[RPBE] C3Si (P-4m2), -1% (001) biaxial strain: volume = 8.1 Å³ per atom